Relaxed structures from a DFT study of these cases:
- a Si dangling bond (backed by two Si and one Ge, a centre of the Pb family) with N in place of the Si near the interface of SiO2 on Si0.5Ge0.5(001) strained to Si
- a Si dangling bond (backed by two Si and one Ge, a centre of the Pb family) near the interface of SiO2 on Si0.5Ge0.5(001) strained to Si

They can include metastable forms and reference structures, such as a clean host or a free molecule. Learned potentials proposed many of the starting structures, and made any amorphous part.

A periodic cell (Ge44H5NO69Si88, charge -2), relaxed in r2SCAN:
207
Lattice="10.8886 0 0 0 10.8886 0 0.5626 0.159 30.5215" pbc="T T T"
O 2.875 8.149 0.122
O 8.395 2.661 0.258
Si 4.419 4.151 0.633
Si 1.7 7.077 0.587
Si 3.94 9.315 0.633
Si 1.32 1.269 0.703
Si 9.163 9.115 0.747
Si 7.295 1.543 0.783
Si 7.528 7.358 0.77
Si 9.454 3.784 0.856
Si 2.821 5.395 1.872
Ge 5.64 8.235 1.949
Si 8.332 5.501 2.012
Ge 0.161 8.235 1.971
Si 2.807 10.878 1.993
Ge 5.739 2.811 2.061
Si 8.307 10.823 2.127
Ge 0.123 2.645 2.192
Ge 4.233 6.765 3.317
Ge 4.23 1.389 3.358
Si 1.565 4.087 3.409
Ge 9.74 6.794 3.444
Si 1.519 9.551 3.446
Si 7.049 4.162 3.494
Si 6.912 9.553 3.495
Ge 9.647 1.267 3.577
Si 2.919 2.769 4.803
Si 2.918 8.183 4.76
Si 8.339 8.198 4.812
Si 8.356 2.771 4.878
Ge 0.21 5.404 4.87
Ge 5.588 5.44 4.855
Ge 0.18 10.813 4.949
Ge 5.566 10.906 4.872
Ge 1.615 6.823 6.237
Ge 7.015 6.829 6.25
Si 4.211 9.517 6.237
Ge 1.592 1.386 6.251
Ge 7.001 1.396 6.27
Si 4.229 4.083 6.261
Si 9.709 4.07 6.283
Si 9.651 9.484 6.297
Si 8.35 5.414 7.647
Si 2.901 10.858 7.648
Ge 0.208 2.751 7.7
Ge 5.628 2.778 7.686
Si 2.915 5.429 7.67
Ge 0.199 8.175 7.67
Ge 5.632 8.228 7.67
Si 8.336 10.869 7.673
Ge 9.688 1.347 9.101
Ge 4.234 1.359 9.055
Si 1.604 4.09 9.094
Si 7.034 4.104 9.088
Ge 4.255 6.818 9.087
Ge 9.701 6.772 9.064
Si 1.584 9.53 9.065
Si 7.018 9.553 9.104
Si 2.951 2.76 10.49
Si 8.352 2.758 10.5
Ge 0.201 5.396 10.496
Ge 5.661 5.432 10.505
Si 2.914 8.217 10.489
Si 8.387 8.18 10.456
Ge 0.219 10.844 10.498
Ge 5.605 10.889 10.493
Ge 1.64 1.353 11.897
Ge 6.975 1.405 11.914
Si 4.293 4.087 11.917
Si 9.714 4.069 11.913
Ge 1.603 6.789 11.897
Ge 7.059 6.836 11.912
Si 9.725 9.482 11.876
Si 4.231 9.561 11.913
Si 8.304 10.79 13.172
Ge 11.13 2.728 13.284
Si 2.988 5.445 13.309
Si 8.395 5.425 13.317
Ge 11.097 8.14 13.335
Ge 5.657 8.256 13.278
Ge 5.611 2.784 13.426
Si 2.943 10.892 13.386
Ge 9.664 1.243 14.512
Si 1.653 4.075 14.67
Ge 4.285 6.917 14.724
Si 1.647 9.436 14.722
Si 6.984 9.619 14.706
Si 7.077 4.15 14.777
Ge 9.686 6.785 14.805
Ge 4.298 1.329 14.906
Si 10.999 10.711 15.869
Si 8.424 2.638 15.983
Ge 11.165 5.358 16.111
Ge 5.852 5.71 16.144
Si 8.277 8.248 16.101
Si 3.088 2.958 16.207
Si 2.958 8.197 16.307
Ge 5.601 10.718 16.305
O 1.124 0.894 16.583
Si 10.118 3.594 17.262
Si 7.328 1.123 17.377
Si 4.257 4.573 17.358
Si 1.847 6.528 17.445
Si 9.482 9.752 17.37
Si 0.863 2.009 17.721
O 2.36 2.643 17.712
N 3.697 8.803 17.668
Ge 6.833 7.296 17.774
O 3.056 5.533 17.948
O 8.474 10.936 17.927
O 5.016 3.918 18.648
H 9.675 3.995 18.613
O 6.873 2.008 18.7
Si 4.962 8.545 18.674
O 10.08 8.975 18.7
O 1.095 7.075 18.791
O 0.411 1.201 19.054
Si 6.355 3.385 19.359
O 7.523 4.52 19.408
O 9.534 6.446 19.441
Si 10.636 7.644 19.447
O 5.466 9.91 19.498
Si 7.943 6.095 19.612
O 4.677 7.495 19.959
Si 10.948 1.219 20.615
O 9.348 1.169 20.931
O 5.904 3.068 20.878
O 11.011 8.106 20.965
Si 5.519 10.388 21.033
O 0.68 2.579 21.208
O 7.733 6.371 21.232
O 4.612 0.801 21.342
O 0.698 10.758 21.262
O 3.287 3.025 21.496
Si 4.531 7.657 21.549
O 7.035 10.775 21.454
Si 4.734 2.362 21.724
O 1.568 4.964 21.911
Si 10.907 9.427 21.884
Si 8.512 0.223 21.957
O 3.011 7.282 21.989
O 4.933 9.18 21.961
Si 1.803 3.349 22.059
O 9.329 9.724 22.138
O 5.476 6.662 22.416
Si 6.983 6.143 22.641
Si 2.313 6.084 22.806
O 6.995 4.584 23.126
O 5.207 2.568 23.27
O 0.75 9.169 23.302
O 8.47 0.968 23.395
O 1.582 2.822 23.574
O 3.455 5.26 23.614
O 1.323 6.686 23.932
O 7.639 6.997 23.869
Si 6.207 3.542 24.088
H 2.052 3.246 24.297
Si 0.637 8.049 24.45
O 9.989 7.727 24.74
Si 8.051 1.231 24.919
O 7.195 2.605 24.966
Si 3.923 5.147 25.14
O 5.353 4.415 25.157
Si 8.544 7.225 25.186
O 7.189 10.835 25.446
O 9.376 1.468 25.836
O 2.776 4.218 25.826
O 4.035 6.605 25.817
O 1.321 8.579 25.804
O 8.693 5.821 26.002
O 7.95 8.38 26.17
O 5.436 8.862 26.221
H 2.801 10.571 26.302
Si 6.888 9.576 26.428
O 0.792 2.674 26.643
Si 4.551 7.68 26.91
Si 2.13 9.422 26.919
Si 10.162 2.219 27.036
Si 2.064 3.556 27.114
O 9.361 3.592 27.403
Si 8.981 5.175 27.458
O 3.252 8.41 27.553
O 3.155 2.611 27.842
O 5.309 4.166 27.907
O 6.941 10.178 27.938
O 5.436 6.846 27.995
O 1.105 9.965 28.049
O 1.651 4.756 28.102
O 10.214 6.002 28.15
O 10.293 1.141 28.249
O 5.421 1.461 28.25
O 7.63 5.341 28.328
Si 4.607 2.83 28.52
Si 6.044 5.459 28.585
Si 6.185 0.24 29.011
Si 11.01 10.791 29.035
Si 0.597 5.525 29.052
O 9.931 9.765 29.684
O 1.413 6.721 29.776
O 5.112 10.221 29.819
H 7.795 7.272 29.86
O 7.265 0.923 29.991
O 4.48 3.135 30.105
O 10.907 4.471 30.115
O 5.768 5.402 30.186
O 0.934 0.448 30.311
H 2.494 2.347 30.267

A periodic cell (Ge44H5NO69Si88, charge -1, net moment 1 μB), relaxed in r2SCAN:
207
Lattice="10.8886 0 0 0 10.8886 0 0.5626 0.159 30.5215" pbc="T T T"
O 2.867 8.146 0.123
O 8.386 2.66 0.262
Si 4.409 4.153 0.629
Si 1.688 7.076 0.58
Si 3.935 9.311 0.624
Si 1.312 1.257 0.7
Si 9.153 9.115 0.748
Si 7.285 1.541 0.779
Si 9.447 3.785 0.844
Si 7.519 7.353 0.77
Si 2.812 5.396 1.872
Ge 5.632 8.232 1.948
Si 8.325 5.497 2.013
Ge 0.154 8.232 1.969
Si 2.802 10.869 1.995
Ge 5.728 2.807 2.059
Si 8.296 10.824 2.13
Ge 0.119 2.647 2.183
Ge 4.227 6.76 3.317
Ge 4.226 1.379 3.359
Si 1.558 4.083 3.41
Ge 9.736 6.788 3.443
Si 1.513 9.544 3.448
Si 7.04 4.155 3.492
Si 6.903 9.548 3.497
Ge 9.646 1.266 3.571
Si 2.915 2.761 4.805
Si 2.911 8.174 4.765
Si 8.334 8.19 4.814
Si 8.352 2.763 4.878
Ge 0.204 5.399 4.872
Ge 5.583 5.435 4.854
Ge 0.174 10.811 4.947
Ge 5.558 10.9 4.879
Ge 1.609 6.813 6.242
Si 4.204 9.506 6.244
Ge 1.587 1.377 6.252
Ge 6.997 1.387 6.271
Si 4.228 4.075 6.26
Si 9.704 4.062 6.284
Ge 7.011 6.819 6.25
Si 9.649 9.479 6.296
Ge 0.206 2.742 7.701
Ge 5.626 2.77 7.687
Si 2.914 5.418 7.673
Si 8.347 5.406 7.65
Ge 0.194 8.169 7.672
Ge 5.63 8.214 7.675
Si 2.891 10.85 7.653
Si 8.333 10.86 7.674
Ge 4.233 1.348 9.054
Ge 9.685 1.338 9.101
Si 1.602 4.077 9.098
Si 7.034 4.091 9.091
Ge 4.257 6.8 9.095
Ge 9.701 6.761 9.067
Si 1.573 9.522 9.074
Si 7.017 9.54 9.107
Si 2.951 2.743 10.493
Si 8.355 2.748 10.506
Ge 0.202 5.386 10.498
Ge 5.663 5.414 10.515
Si 2.912 8.204 10.491
Si 8.386 8.168 10.461
Ge 0.209 10.838 10.509
Ge 5.608 10.882 10.492
Ge 1.632 1.346 11.902
Ge 6.977 1.391 11.918
Si 4.294 4.061 11.923
Si 9.719 4.058 11.918
Ge 1.606 6.776 11.899
Ge 7.066 6.816 11.915
Si 9.717 9.47 11.888
Si 4.235 9.552 11.907
Si 8.299 10.787 13.194
Ge 11.133 2.724 13.299
Si 2.988 5.42 13.304
Si 8.404 5.409 13.326
Ge 11.098 8.127 13.333
Ge 5.649 8.233 13.267
Ge 5.624 2.764 13.442
Si 2.934 10.871 13.378
Ge 9.673 1.232 14.527
Si 1.659 4.073 14.685
Ge 4.298 6.875 14.71
Si 1.644 9.422 14.724
Si 6.987 9.565 14.71
Si 7.088 4.137 14.79
Ge 9.7 6.775 14.808
Ge 4.249 1.333 14.903
Si 11.017 10.712 15.886
Si 8.449 2.639 15.999
Ge 0.319 5.396 16.127
Si 8.306 8.233 16.12
Si 3.091 2.969 16.237
Ge 5.881 5.71 16.151
Si 3.044 8.236 16.266
Ge 5.641 10.778 16.273
O 1.141 0.905 16.587
Si 10.15 3.615 17.278
Si 7.366 1.129 17.434
Si 4.293 4.577 17.371
N 4 9.042 17.401
Si 9.509 9.746 17.386
Si 1.913 6.575 17.467
Si 0.876 2.008 17.739
O 2.373 2.646 17.738
Ge 6.891 7.27 17.804
O 8.486 10.918 17.949
O 3.108 5.561 17.958
H 9.704 4 18.631
Si 5.058 8.615 18.612
O 6.904 2.006 18.742
O 5.061 3.922 18.651
O 10.107 8.971 18.71
O 1.165 7.131 18.809
O 0.412 1.183 19.054
Si 6.39 3.396 19.388
O 7.571 4.515 19.422
O 9.604 6.437 19.44
Si 10.684 7.655 19.47
O 5.563 9.957 19.455
Si 8.017 6.081 19.64
O 4.54 7.607 19.838
Si 10.965 1.227 20.625
O 9.367 1.183 20.941
O 5.924 3.091 20.898
O 11.04 8.123 20.985
Si 5.557 10.415 21.006
O 0.703 2.598 21.179
O 4.635 0.818 21.297
O 7.82 6.359 21.252
O 0.719 10.772 21.28
O 3.302 3.035 21.478
Si 4.502 7.686 21.454
O 7.057 10.795 21.464
Si 4.744 2.371 21.723
O 1.591 4.979 21.894
O 3.005 7.301 21.95
O 4.946 9.189 21.888
Si 10.925 9.444 21.909
Si 8.534 0.239 21.973
Si 1.82 3.364 22.045
O 9.344 9.736 22.139
O 5.484 6.655 22.228
Si 6.967 6.149 22.611
Si 2.327 6.105 22.791
O 6.952 4.599 23.114
O 5.202 2.557 23.273
O 0.753 9.184 23.332
O 8.489 0.98 23.407
O 1.593 2.83 23.553
O 3.483 5.3 23.599
O 1.334 6.699 23.916
O 7.547 7.012 23.87
Si 6.192 3.547 24.09
H 2.037 3.259 24.291
Si 0.605 8.033 24.45
O 9.946 7.685 24.651
Si 8.045 1.243 24.926
O 7.199 2.623 24.957
Si 3.913 5.158 25.137
O 5.333 4.405 25.163
Si 8.504 7.228 25.16
O 7.168 10.852 25.438
O 2.748 4.236 25.803
O 4.033 6.611 25.819
O 1.231 8.526 25.845
O 9.362 1.47 25.855
O 8.659 5.833 25.991
O 7.951 8.403 26.144
O 5.428 8.868 26.226
H 2.724 10.537 26.234
Si 6.879 9.589 26.419
O 0.776 2.687 26.642
Si 4.537 7.691 26.914
Si 2.08 9.403 26.907
Si 10.148 2.232 27.046
Si 2.05 3.57 27.101
O 9.344 3.606 27.401
Si 8.962 5.19 27.448
O 3.228 8.419 27.539
O 3.147 2.63 27.825
O 5.303 4.177 27.91
O 6.937 10.189 27.932
O 5.413 6.86 28.009
O 1.643 4.771 28.092
O 10.201 6.014 28.134
O 1.089 9.974 28.054
O 10.285 1.159 28.265
O 5.408 1.468 28.253
O 7.617 5.364 28.327
Si 4.595 2.841 28.514
Si 6.032 5.472 28.587
Si 6.175 0.244 29.005
Si 0.581 5.534 29.037
Si 10.992 10.796 29.039
O 9.911 9.768 29.688
O 1.396 6.726 29.775
O 5.106 10.219 29.814
H 7.79 7.269 29.86
O 7.254 0.921 29.991
O 4.46 3.145 30.101
O 10.889 4.478 30.1
O 5.763 5.406 30.192
O 0.913 0.435 30.328
H 2.495 2.32 30.257

A periodic cell (Ge44H5NO69Si88), relaxed in HSE06:
207
Lattice="10.8886 0 0 0 10.8886 0 0.5626 0.159 30.5215" pbc="T T T"
O 2.866 8.136 0.149
O 8.373 2.658 0.291
Si 4.398 4.164 0.63
Si 1.685 7.07 0.596
Si 3.933 9.3 0.642
Si 1.316 1.227 0.711
Si 7.274 1.537 0.79
Si 7.524 7.345 0.801
Si 9.15 9.117 0.766
Si 9.437 3.783 0.856
Si 2.812 5.399 1.892
Si 8.32 5.487 2.039
Ge 0.147 8.225 1.986
Ge 5.631 8.222 1.966
Si 2.791 10.843 2.02
Ge 5.709 2.798 2.063
Si 8.283 10.819 2.145
Ge 0.123 2.639 2.18
Ge 4.225 6.755 3.338
Ge 4.216 1.364 3.372
Si 1.558 4.072 3.419
Si 7.027 4.141 3.503
Ge 9.733 6.778 3.461
Si 1.507 9.525 3.472
Si 6.897 9.537 3.513
Ge 9.644 1.262 3.575
Si 2.908 2.748 4.816
Si 2.907 8.16 4.787
Si 8.329 8.179 4.826
Si 8.344 2.751 4.884
Ge 0.201 5.382 4.884
Ge 5.576 5.421 4.867
Ge 5.546 10.883 4.896
Ge 0.164 10.8 4.957
Ge 1.58 1.362 6.263
Ge 6.993 1.369 6.278
Si 9.696 4.048 6.294
Si 4.221 4.06 6.27
Ge 1.606 6.792 6.256
Ge 7.008 6.802 6.262
Si 4.194 9.489 6.27
Si 9.64 9.467 6.305
Ge 0.197 2.726 7.712
Ge 5.621 2.752 7.69
Si 2.91 5.397 7.686
Si 8.341 5.388 7.662
Ge 0.188 8.154 7.676
Ge 5.627 8.19 7.692
Si 2.877 10.835 7.672
Si 8.324 10.841 7.682
Ge 4.227 1.336 9.062
Ge 9.673 1.319 9.108
Si 1.598 4.059 9.108
Si 7.029 4.065 9.098
Ge 9.699 6.746 9.074
Ge 4.253 6.771 9.114
Si 1.555 9.504 9.092
Si 7.017 9.519 9.118
Si 2.942 2.725 10.505
Si 8.35 2.729 10.516
Ge 0.199 5.371 10.505
Ge 5.656 5.371 10.53
Si 8.386 8.148 10.472
Si 2.905 8.185 10.496
Ge 11.069 10.818 10.526
Ge 5.606 10.867 10.493
Ge 1.609 1.333 11.902
Ge 6.973 1.366 11.931
Si 9.717 4.039 11.92
Ge 1.608 6.756 11.908
Ge 7.074 6.772 11.909
Si 9.702 9.444 11.92
Si 4.228 9.54 11.9
Si 4.286 4.021 11.953
Ge 5.644 8.194 13.229
Si 8.283 10.77 13.23
Ge 11.123 2.715 13.312
Si 2.983 5.397 13.316
Si 8.409 5.377 13.332
Ge 11.109 8.107 13.351
Si 2.913 10.852 13.36
Ge 5.622 2.716 13.475
Ge 9.676 1.215 14.547
Si 1.655 4.064 14.698
Ge 4.321 6.851 14.701
Si 1.657 9.422 14.743
Si 6.964 9.486 14.708
Si 7.092 4.105 14.794
Ge 9.713 6.746 14.806
Ge 4.179 1.3 14.923
Si 11.024 10.703 15.911
Si 8.414 2.59 16.016
Ge 0.366 5.43 16.143
Ge 5.901 5.693 16.148
Si 8.319 8.192 16.113
Si 3.188 8.324 16.234
Si 3.068 2.967 16.264
Ge 5.537 10.661 16.277
O 1.145 0.878 16.636
N 4.386 9.268 17.155
Si 10.146 3.617 17.267
Si 4.311 4.568 17.369
Si 9.502 9.715 17.378
Si 7.309 1.058 17.483
Si 2.006 6.65 17.491
Si 0.858 2.009 17.756
O 2.35 2.656 17.756
Ge 6.957 7.206 17.823
O 8.447 10.857 17.942
O 3.157 5.586 17.958
O 5.098 3.912 18.628
H 9.714 3.993 18.625
Si 5.217 8.684 18.566
O 10.097 8.933 18.688
O 6.89 1.972 18.767
O 1.209 7.182 18.806
O 0.368 1.214 19.071
Si 6.404 3.382 19.398
O 7.607 4.478 19.418
O 9.661 6.408 19.446
O 5.69 10.012 19.421
Si 10.71 7.654 19.474
Si 8.084 6.027 19.668
O 4.459 7.755 19.707
Si 10.949 1.26 20.648
O 5.913 3.114 20.897
O 9.356 1.222 20.978
O 11.055 8.152 20.974
Si 5.581 10.46 20.984
O 4.627 0.845 21.217
O 0.698 2.629 21.181
O 7.891 6.298 21.268
Si 4.489 7.73 21.345
O 0.706 10.799 21.279
O 3.29 3.048 21.469
O 7.047 10.848 21.511
Si 4.727 2.381 21.706
O 4.931 9.222 21.804
O 1.602 4.999 21.901
O 3.022 7.296 21.86
Si 10.914 9.468 21.901
Si 8.537 0.259 22.002
O 5.527 6.706 22.047
Si 1.817 3.387 22.051
O 9.328 9.741 22.09
Si 6.952 6.158 22.584
Si 2.349 6.14 22.767
O 6.854 4.626 23.108
O 5.187 2.528 23.252
O 0.716 9.221 23.332
O 8.527 0.949 23.452
O 1.597 2.846 23.551
O 3.512 5.366 23.589
O 1.362 6.762 23.873
O 7.513 7.014 23.853
Si 6.147 3.536 24.082
H 1.99 3.296 24.303
Si 0.582 8.053 24.436
O 9.93 7.663 24.604
Si 8.033 1.252 24.948
O 7.192 2.633 24.915
Si 3.887 5.166 25.137
Si 8.485 7.24 25.139
O 5.266 4.345 25.169
O 7.133 10.88 25.456
O 2.682 4.279 25.779
O 4.051 6.602 25.833
O 1.185 8.539 25.839
O 9.329 1.49 25.893
O 8.647 5.863 25.995
O 7.942 8.436 26.101
O 5.419 8.865 26.243
H 2.694 10.537 26.223
Si 6.86 9.603 26.423
O 0.759 2.697 26.654
Si 4.523 7.692 26.928
Si 2.05 9.406 26.899
Si 10.134 2.25 27.07
Si 2.031 3.591 27.094
O 9.336 3.632 27.409
Si 8.957 5.216 27.45
O 3.198 8.416 27.518
O 3.158 2.669 27.789
O 5.332 4.18 27.923
O 6.913 10.196 27.937
O 5.385 6.865 28.035
O 1.063 9.975 28.05
O 1.625 4.77 28.106
O 10.199 6.029 28.138
O 10.283 1.173 28.284
O 5.383 1.474 28.291
O 7.615 5.405 28.329
Si 4.588 2.862 28.515
Si 6.031 5.485 28.601
Si 6.16 0.247 29.022
Si 0.568 5.539 29.048
Si 10.981 10.798 29.046
O 9.905 9.773 29.71
O 1.395 6.712 29.799
O 5.107 10.217 29.844
H 7.802 7.249 29.895
O 7.245 0.919 30.004
O 4.417 3.186 30.094
O 10.859 4.495 30.113
O 5.771 5.408 30.206
O 0.914 0.42 30.332
H 2.54 2.264 30.275

A periodic cell (Ge44H5NO69Si88, charge -1, net moment 1 μB), relaxed in HSE06:
207
Lattice="10.8886 0 0 0 10.8886 0 0.5626 0.159 30.5215" pbc="T T T"
O 2.874 8.139 0.145
O 8.382 2.661 0.284
Si 4.411 4.16 0.634
Si 1.696 7.069 0.595
Si 3.939 9.303 0.644
Si 1.319 1.236 0.71
Si 7.284 1.539 0.789
Si 7.53 7.348 0.794
Si 9.161 9.115 0.761
Si 9.445 3.781 0.862
Si 2.822 5.399 1.888
Si 8.327 5.491 2.034
Ge 0.157 8.225 1.982
Ge 5.639 8.226 1.963
Si 2.797 10.851 2.015
Ge 5.722 2.801 2.065
Si 8.295 10.821 2.138
Ge 0.128 2.638 2.187
Ge 4.231 6.759 3.334
Ge 4.222 1.373 3.367
Si 1.565 4.078 3.415
Si 7.036 4.149 3.502
Ge 9.738 6.785 3.457
Si 1.513 9.532 3.467
Si 6.907 9.545 3.506
Ge 9.648 1.262 3.577
Si 2.915 2.757 4.812
Si 2.913 8.168 4.78
Si 8.335 8.189 4.821
Si 8.351 2.76 4.882
Ge 0.209 5.392 4.878
Ge 5.583 5.43 4.865
Ge 5.558 10.896 4.886
Ge 0.172 10.805 4.956
Ge 1.586 1.373 6.258
Ge 6.999 1.383 6.276
Si 4.226 4.071 6.267
Si 9.703 4.058 6.286
Ge 1.611 6.804 6.251
Ge 7.013 6.816 6.257
Si 4.204 9.503 6.252
Si 9.645 9.476 6.303
Ge 0.203 2.739 7.705
Ge 5.627 2.767 7.689
Si 2.915 5.411 7.681
Si 8.348 5.401 7.651
Ge 0.193 8.165 7.673
Ge 5.631 8.21 7.68
Si 2.892 10.846 7.657
Si 8.332 10.856 7.679
Ge 4.233 1.347 9.056
Ge 9.683 1.335 9.105
Si 1.601 4.072 9.101
Si 7.035 4.088 9.091
Ge 4.255 6.797 9.1
Ge 9.7 6.758 9.069
Si 1.572 9.518 9.074
Si 7.018 9.537 9.11
Si 2.95 2.741 10.493
Si 8.352 2.746 10.506
Ge 0.202 5.384 10.498
Ge 5.664 5.41 10.514
Si 2.909 8.202 10.491
Si 8.385 8.166 10.46
Ge 0.208 10.834 10.507
Ge 5.608 10.88 10.492
Ge 1.632 1.341 11.9
Ge 6.975 1.389 11.921
Si 4.293 4.058 11.92
Si 9.715 4.057 11.913
Ge 1.604 6.774 11.901
Ge 7.064 6.814 11.914
Si 9.718 9.466 11.885
Si 4.23 9.553 11.903
Si 8.298 10.779 13.19
Ge 11.128 2.72 13.289
Si 2.99 5.417 13.299
Si 8.401 5.406 13.319
Ge 11.097 8.129 13.335
Ge 5.644 8.232 13.26
Ge 5.617 2.759 13.441
Si 2.933 10.867 13.376
Ge 9.674 1.228 14.52
Si 1.656 4.069 14.67
Ge 4.293 6.876 14.706
Si 1.649 9.422 14.728
Si 6.978 9.566 14.701
Si 7.085 4.134 14.779
Ge 9.692 6.775 14.8
Ge 4.245 1.325 14.904
Si 11.014 10.708 15.882
Si 8.443 2.635 15.981
Ge 0.32 5.395 16.104
Ge 5.878 5.708 16.139
Si 8.288 8.226 16.107
Si 3.076 2.964 16.226
Si 3.05 8.238 16.271
Ge 5.627 10.758 16.279
O 1.126 0.887 16.611
Si 10.143 3.618 17.249
Si 7.361 1.127 17.415
Si 4.283 4.572 17.352
N 4.016 9.044 17.396
Si 9.494 9.738 17.363
Si 1.909 6.571 17.451
Si 0.861 2.015 17.735
O 2.357 2.65 17.722
Ge 6.885 7.259 17.8
O 3.103 5.557 17.939
O 8.483 10.917 17.923
O 5.061 3.917 18.623
H 9.688 4.019 18.593
Si 5.06 8.612 18.615
O 6.9 2.009 18.718
O 10.092 8.952 18.676
O 1.145 7.119 18.785
O 0.388 1.231 19.067
Si 6.381 3.391 19.369
O 7.563 4.507 19.416
O 9.594 6.433 19.445
Si 10.673 7.651 19.449
O 5.571 9.948 19.459
Si 8.01 6.069 19.638
O 4.549 7.609 19.846
Si 10.944 1.247 20.635
O 5.899 3.088 20.872
O 9.349 1.197 20.96
O 11.041 8.137 20.952
Si 5.546 10.417 21.005
O 0.681 2.606 21.21
O 7.808 6.341 21.248
O 4.617 0.818 21.275
O 0.7 10.784 21.265
O 3.283 3.031 21.483
Si 4.503 7.693 21.458
O 7.038 10.806 21.48
Si 4.727 2.367 21.705
O 1.584 4.976 21.924
O 3.01 7.29 21.944
O 4.926 9.201 21.888
Si 10.911 9.45 21.88
Si 8.522 0.234 21.975
Si 1.809 3.363 22.065
O 9.329 9.727 22.099
O 5.495 6.685 22.247
Si 6.969 6.151 22.616
Si 2.326 6.111 22.8
O 6.925 4.604 23.118
O 5.198 2.546 23.249
O 0.73 9.193 23.305
O 8.5 0.937 23.427
O 1.597 2.823 23.571
O 3.479 5.314 23.613
O 1.336 6.725 23.912
O 7.58 6.998 23.869
Si 6.176 3.533 24.077
H 2.025 3.264 24.308
Si 0.607 8.059 24.439
O 9.957 7.706 24.677
Si 8.041 1.235 24.931
O 7.192 2.61 24.928
Si 3.906 5.149 25.146
O 5.306 4.363 25.162
Si 8.516 7.235 25.167
O 7.159 10.856 25.46
O 2.726 4.247 25.81
O 4.055 6.593 25.834
O 1.254 8.578 25.812
O 9.348 1.48 25.865
O 8.68 5.847 26.005
O 7.943 8.408 26.14
O 5.427 8.86 26.242
H 2.757 10.561 26.275
Si 6.871 9.588 26.431
O 0.774 2.681 26.654
Si 4.537 7.681 26.925
Si 2.091 9.417 26.909
Si 10.145 2.232 27.053
Si 2.044 3.57 27.108
O 9.35 3.611 27.408
Si 8.972 5.195 27.458
O 3.221 8.407 27.531
O 3.155 2.641 27.822
O 5.324 4.17 27.922
O 6.92 10.187 27.943
O 5.406 6.853 28.026
O 1.632 4.755 28.11
O 1.084 9.967 28.051
O 10.206 6.012 28.154
O 10.285 1.15 28.263
O 5.397 1.469 28.285
O 7.623 5.375 28.327
Si 4.595 2.848 28.524
Si 6.04 5.471 28.597
Si 6.171 0.243 29.023
Si 10.995 10.791 29.039
Si 0.583 5.528 29.056
O 9.922 9.766 29.703
O 1.41 6.707 29.795
O 5.112 10.22 29.844
H 7.807 7.253 29.887
O 7.255 0.919 30.002
O 4.438 3.171 30.103
O 10.882 4.485 30.124
O 5.777 5.402 30.2
O 0.922 0.434 30.319
H 2.539 2.284 30.281
